Calculated properties

At the rev-vdW-DF2 level, the NO–TiSi₂(131) adsorption system (Strukturbericht C54 substrate, Si/Ti termination, Miller indices in the a < b < c setting) shows a ZPE change on adsorption of 0.06 eV, a q_ads (Bader) of -1.71 e, an adsorption-induced work function change at a coverage of one adsorbate per 1.11 nm² of 0.37 eV and a harmonic ν_max of the adsorbate of 916 cm^-1. According to rev-vdW-DF2, Al(CH3CH(CH2)CH3)3 adsorbed on Al-terminated NiAl(100) (remark: some starts fell apart, so it may be short-lived) has a ZPE change on adsorption of -0.07 eV, a q_ads (Bader) of -0.56 e, an adsorption-induced work function change at a coverage of one adsorbate per 1.49 nm² of -0.43 eV and a harmonic ν_max of the adsorbate of 3000 cm^-1. According to rev-vdW-DF2, the Al(CH₃)F₂ adsorbate on Pt(111) (remark: a bond is so stretched that an adsorbate may be little more than its pieces) has a ZPE change on adsorption of 0.03 eV, a q_ads (Bader) of 0.64 e, an adsorption-induced work function change at a coverage of one adsorbate per 1.29 nm² of 0.29 eV and a harmonic ν_max of the adsorbate of 3030 cm^-1. At the rev-vdW-DF2 level, Al(N(CH3)2)(C2H5)2 adsorbed on Al-terminated D023-ZrAl3(110) (remark: some starts fell apart, so it may be short-lived) shows a ZPE change on adsorption of 0.02 eV, a q_ads (Bader) of -1.09 e, an adsorption-induced work function change at a coverage of one adsorbate per 1.47 nm² of -0.53 eV and a harmonic ν_max of the adsorbate of 3013 cm^-1.